At the DD-PBE0 on HSE06 geometries level, Hf on In's site next to Mg on In's site in bixbyite In2O3 in Ia-3 (charge +1, spin 1/2, on the In site with 6 O at a mean 2.18 Å and the In site with 6 O at a mean 2.19 Å, about C1 symmetry, nucleus: In with 5 O at 2.09 to 2.19 Å, 2.58 Å from the atom with the most spin) (remark: the isotropic part lacks core polarization) shows an isotropic ¹¹⁵In hyperfine coupling a of -210 MHz and an axial ¹¹⁵In hyperfine coupling b (A∥ = a + 2b) of 1.68 MHz.